First-principles data

r²SCAN gives wurtzite LiBr (P63mc) (remark: signs depend on the cell's orientation) a piezoelectric charge constant (d15) of -15.3 pC/N, a piezoelectric charge constant (d31) of -8.0 pC/N and a piezoelectric charge constant (d33) of 16.3 pC/N.

r²SCAN gives theta-Al₂O₃ a dE_g/dT due to thermal expansion at 300 K of -0.16 meV/K, a band gap shift due to zero-point lattice expansion of -91 meV and an implicit (lattice dilation) shift of E_g at 300 K from its static-lattice value of -112 meV.

r2SCAN + spin-orbit coupling predicts that holes in C₁₀H₁₆O₁₀Zn (P1̄, triclinic) (remark: The holes are so heavy that they may hop rather than move in bands, which the calculation assumes) has a (S²σ/τ)_max at T = 300 K of 4.4 ×10¹⁰ W/(m K² s), a (S²σ/τ)_max at T = 600 K of 5.2 ×10¹⁰ W/(m K² s) and a (S²σ/τ)_max at T = 900 K of 4.5 ×10¹⁰ W/(m K² s).

r²SCAN predicts that TiMnNa₂S₄ (P2/m, monoclinic) (evaluated at temperature T = 300 K) has a phononic part of the thermal conductivity of 1.8 W/m-K, a monoisotopic lattice thermal conductivity of 1.8 W/m-K, a κ_lat (grain size 100 nm) of 1.6 W/m-K, a lattice contribution to the thermal diffusivity of 0.90 mm²/s, a volumetric specific heat at constant volume of 2.04 MJ/(m³ K) and an anharmonic phonon linewidth as a percentage of phonon frequency (weighted by heat capacity) of 5.7.